DFT results

| crystal | system | method | remark | result |
|---|---|---|---|---|
| amorphous Ga2O3 | Ga atom (bonded to 5 O; 3.66 Å from the defect) at an O vacancy (charge +2; the missing O was bonded to 3 Ga; nearest metals Ga at 1.6 Å, Ga at 2.1 Å, Ga at 2.2 Å, Ga at 3.1 Å and Ga at 3.3 Å) | r2SCAN | such values missed their lab check; a learned potential made the glass; includes a lasting rearrangement of the glass | ⁷¹Ga C_Q 5.4 MHz; asymmetry ηQ of the quadrupole coupling tensor 0.64 |
| uncovered Al(111) surface | reaction Cl* + SiH3* → SiH3Cl (ligand's removal by a reducing agent's fragment; following SiH3Cl → SiH3* + Cl*; the grafted Si is bonded to one Al of the surface), A = 1.10 nm² per surface cell | rev-vdW-DF2//r2SCAN+rVV10 | not checked against measurements | energy of reaction to the separated products 0.75 eV |
| the reaction cyclo[CCCHCHCHCH]* → CCHCHCHCHC* on Mo/Si-terminated tetragonal MoSi2(110) | - | optB88-vdW//rev-vdW-DF2 | not checked against measurements | reaction energy E_rxn, non-interacting separate adsorbates -0.01 eV |
| conversion of adsorbed CH3CH2OH to adsorbed CH2CH2OH plus adsorbed hydrogen on Ru(0001) covered beforehand by 1.3 COD per nm² | 1.59 nm² cell, cod: 1,5-cyclooctadiene | RPBE//rev-vdW-DF2 | - | reverse barrier height, Eb,rev, from products at infinite separation on the surface 0.72 eV |